r2SCAN+rVV10 predicts that La2ZnO2Cl4 [P-4m2, tetragonal] has a compression modulus of 46 GPa.